Calculated properties

## free-standing (110) slab of tetragonal (P42/nmc) HfO₂ with 6 cation layers, indexed to lattice parameters 3.6, 3.6 and 5.2 Å, peroxo groups on both faces, from 2 added O per 26 Å² cell on each
r2SCAN+rVV10 results
remark: not checked against measurements; it may have no barrier to the lower form; only metastable
surface energy γ (mean of both faces, relative to the crystal and free O2 at 0 K): 2.0 J/m^2
energy with respect to the bulk monoclinic (P21/c) phase and isolated O₂ at 0 K: 673.3 meV per cation
E − E_min (E_min: lowest energy found for this film): 46 meV per cation
vacuum-level difference ΔE_vac between the two sides (absolute value): 0.01 eV